First-principles data

Si: the Si(001) surface with 2 B and 4 H added, structure 7fece4 was studied in r2SCAN, where its E − E_initial equals -4.89 eV.